First-principles data

Compound, Theory, Remark, Energy barrier for the surface reaction from the adsorbed initial state [eV], ETS relative to the gas-phase reactant [eV]
splitting of Al(CH2CHCH2)(CH3)2* into Al(CH2CHCH2)(CH3)* + CH3* on the mixed aluminum/iridium-terminated IrAl(110) surface, optB88-vdW//rev-vdW-DF2, "the same calculation in rev-vdW-DF2 missed its lab check; close to its periodic image, so may depend on the cell's size", 0.41, -2.24
dissociation of adsorbed BF3 into adsorbed BF2 and F on Ir(211), optB88-vdW//rev-vdW-DF2, the same calculation in rev-vdW-DF2 missed its lab check, 0.39, 0.08